DFT results

Crystal	System	Functional	Remark	Total IR int. of their str. modes (before step, out-of-plane E-field) [km/mol]
H-terminated Si(110) (one H per surface Si atom)	those unreacted Si-H bonds that were held in place (9 per cell) around the step Si-H* + SiMe3(NMe2) → Si-SiMe3* + HNMe2, 1.3 nm² per periodic cell	finite-field PBEsol	not checked against measurements; each bond is taken as a local mode	70
OH-terminated monoclinic ZrO2(-111) (4.5 bridging OH nm⁻²)	those unreacted O-H bonds that were held in place (5 per cell) around the step O-H* + SiMe3(NMe2) → O-SiMe3* + HNMe2, 1.3 nm² per periodic cell	finite-field PBEsol	not checked against measurements; each bond is taken as a local mode	24